DFT results

When the (110) surface of Li2O in Fm-3m (ending in half a plane of Li2O over Li2O) is calculated with r2SCAN, the E_surf is 0.9 J/m2.
We ran r²SCAN+rVV10 on the (001) surface of BaBAsS4 in Pnma (ending in Ba over 2 S) and found that its E_surf is 0.3 J/m2.
When the (110) inverse perovskite Tb3InN surface (outermost layer half a plane of Tb, subsurface TbInN) is calculated with r2SCAN, the E_surf is 1.5 J/m2.
When a (001)-oriented surface of tetragonal Ni2O(PO4) in I41/amd (outermost layer half a plane of Ni, subsurface 2 O) is calculated with r2SCAN, the E_surf is 1.0 J/m2.